Computed values

According to HSE06, a V_O–H complex near the Al2O3/In0.5Ga0.5As(110) interface (in amorphous Al2O3 on top of In0.5Ga0.5As(110), 0.3 Å away from their boundary, interface 1) (remark: one site in one model; shallow levels aren't counted; the passivant doesn't stay bonded at the defect; includes a wider rearrangement of the stack; its depth differs with its charge) has a stable charge from the valence band maximum to the conduction band minimum of In0.5Ga0.5As of 1 e.